Crystal & Symmetry & System & Theory & Result \\
\hline
InGa2AlO6 & R3 & +1% uniaxial strain along [1-100], other dimensions held & GGA-PBEsol & strain energy per atom 0.967 meV/atom; σ (uniaxial, tension positive) 3.509 GPa \\
Ti2CN & Pmmn & +0.8% uniaxial strain along [100] & GFN1-xTB (tight binding) & strain energy per atom 0.643 meV/atom; σ (uniaxial, tension positive) 2.518 GPa \\
MnNi$_3$ & P4/mmm & -1.6% uniaxial strain along [001] & PET-OMat-S (machine-learned potential) & strain energy per atom 1.288 meV/atom; σ (uniaxial, tension positive) -2.345 GPa \\
ordered Mg$_{0.5}$Cd$_{0.5}$F$_2$ & Cmmm & +1% biaxial strain in the (001) plane & GGA-PBE & strain energy per atom 1.228 meV/atom; avg. in-plane stress (+ = tension) 1.387 GPa \\
Al$_2$GaP$_3$ & Cc & -1.5% biaxial strain in the (001) plane & GFN1-xTB (tight binding) & strain energy per atom 4.613 meV/atom; avg. in-plane stress (+ = tension) -2.392 GPa \\
P (elemental phosphorus) & - & sheet, +0.8% uniaxial strain along a shortest lattice vector & PET-OMat-S (machine-learned potential) & strain energy per atom 0.627 meV/atom; in-plane uniaxial stress (+ tensile, − compressive) 0.667 N/m \\
InGaSSe & R3m & -1.5% uniaxial strain along [11-20] & MACE-MPA-0+D3(BJ) (machine-learned potential) & strain energy per atom 1.362 meV/atom; σ (uniaxial, tension positive) -1.117 GPa \\
TiVSi4 & P2/c & +2% uniaxial strain along [100] & CHGNet 0.3.0 (machine-learned potential) & strain energy per atom 0.968 meV/atom; σ (uniaxial, tension positive) 1.216 GPa \\
ordered CdS$_{0.5}$Te$_{0.5}$ & P$\bar{4}$m2 & +1% biaxial strain in the (110) plane & GGA-PBE & strain energy per atom 0.615 meV/atom; avg. in-plane stress (+ = tension) 0.410 GPa \\
MnZnTe$_2$ & Cm & -0.75% biaxial strain in the (010) plane & MACE-MPA-0 (machine-learned potential) & strain energy per atom 0.754 meV/atom; avg. in-plane stress (+ = tension) -0.512 GPa \\
Nb$_4$CN$_3$ & P$\bar{3}$m1 & -0.8% biaxial strain in the (11-20) plane & PET-MAD-S 1.6 (machine-learned potential) & strain energy per atom 2.521 meV/atom; avg. in-plane stress (+ = tension) -4.696 GPa \\
Ca$_3$Mn$_2$O$_7$ & Cmcm & -1.2% uniaxial strain along [001] & MACE-MPA-0+D3(BJ) (machine-learned potential) & strain energy per atom 1.028 meV/atom; σ (uniaxial, tension positive) -2.431 GPa \\
HfSiO4 & R-3m & -0.75% biaxial strain in the (0001) plane & GGA-PBE & strain energy per atom 1.192 meV/atom; avg. in-plane stress (+ = tension) -1.033 GPa \\
Sr$_2$Pd$_4$As$_2$SbP & P4mm & +1.6% biaxial strain in the (100) plane & PET-MAD-S 1.6 (machine-learned potential) & strain energy per atom 4.796 meV/atom; avg. in-plane stress (+ = tension) 2.293 GPa \\
LaRu2P2 & I4/mmm & +2.4% biaxial strain in the (110) plane & CHGNet 0.3.0 (machine-learned potential) & strain energy per atom 6.645 meV/atom; avg. in-plane stress (+ = tension) 2.401 GPa \\
ordered AlAs$_{0.5}$Sb$_{0.5}$ & F$\bar{4}$3m & -1.5% biaxial strain in the (001) plane, other dimensions held & MACE-MPA-0 (machine-learned potential) & strain energy per atom 5.154 meV/atom; avg. in-plane stress (+ = tension) -2.170 GPa \\
HfZrTiSiO$_8$ & P2 & +1% biaxial strain in the (100) plane & r²SCAN & strain energy per atom 1.671 meV/atom; avg. in-plane stress (+ = tension) 2.395 GPa \\
PbSnSSe & Pmm2 & -1.5% uniaxial strain along [001] & GGA-PBEsol & strain energy per atom 0.907 meV/atom; σ (uniaxial, tension positive) -0.662 GPa \\
chalcopyrite ZnGeAs2 & I-42d & +4.5% biaxial strain in the (001) plane & SevenNet-l3i5 (machine-learned potential) & strain energy per atom 20.66 meV/atom; avg. in-plane stress (+ = tension) 3.081 GPa \\
Ga$_3$AlP$_2$As$_2$ & Cm & +1.5% uniaxial strain along [001] & PET-OMat-S+D3(BJ) (machine-learned potential) & strain energy per atom 1.778 meV/atom; σ (uniaxial, tension positive) 1.755 GPa \\
La$_3$ScO$_6$ & R3 & +1.6% biaxial strain in the (0001) plane & PET-OMAD-S+D3(BJ) (machine-learned potential) & strain energy per atom 5.205 meV/atom; avg. in-plane stress (+ = tension) 3.002 GPa \\
HfMoO$_5$ & Pmn2$_1$ & +2.4% uniaxial strain along [010], other dimensions held & SevenNet-l3i5+D3(BJ) (machine-learned potential) & strain energy per atom 6.677 meV/atom; σ (uniaxial, tension positive) 5.965 GPa \\
Hf$_2$TiS$_6$ & - & sheet, -0.5% biaxial strain in its plane & vdW-DF & strain energy per atom 0.553 meV/atom; average in-plane stress (tensile positive) -0.485 N/m \\
Ga2PAs & Cm & +3% uniaxial strain along [100] & CHGNet 0.3.0+D3(BJ) (machine-learned potential) & strain energy per atom 2.168 meV/atom; σ (uniaxial, tension positive) 1.160 GPa \\
SnSi3C4 & Amm2 & -0.8% uniaxial strain along [100] & SevenNet-l3i5 (machine-learned potential) & strain energy per atom 0.721 meV/atom; σ (uniaxial, tension positive) -2.454 GPa \\
ordered Si$_{0.5}$Ge$_{0.5}$ & P2$_1$/m & -2% biaxial strain in the (001) plane & GGA-PBE & strain energy per atom 9.960 meV/atom; avg. in-plane stress (+ = tension) -3.668 GPa \\
In2PAs & P-4m2 & +2.25% uniaxial strain along [001] & GGA-PBEsol & strain energy per atom 2.118 meV/atom; σ (uniaxial, tension positive) 1.150 GPa \\
CdSiSeTe$_2$ & - & sheet, -0.5% uniaxial strain in its plane, at right angles to a shortest lattice vector & GGA-PBE & strain energy per atom 0.028 meV/atom; in-plane uniaxial stress (+ tensile, − compressive) -0.170 N/m \\
CdHg$_2$Te$_3$ & Imm2 & -1.2% biaxial strain in the (001) plane & Stillinger-Weber (force field) & strain energy per atom 1.627 meV/atom; avg. in-plane stress (+ = tension) -0.652 GPa \\
Na$_4$H$_3$F & P4/mmm & +2.25% shear strain between [110] and [001] & BLYP+D3(BJ) & strain energy per atom 0.510 meV/atom; shear stress τ 0.595 GPa \\
CoNiSi$_4$ & P4/mmm & -1% uniaxial strain along [001] & GFN1-xTB (tight binding) & strain energy per atom 0.262 meV/atom; σ (uniaxial, tension positive) -0.684 GPa \\
Ba$_2$ZrTiO$_6$ & P4mm & +3% biaxial strain in the (110) plane & PET-OMAD-S (machine-learned potential) & strain energy per atom 20.50 meV/atom; avg. in-plane stress (+ = tension) 7.279 GPa \\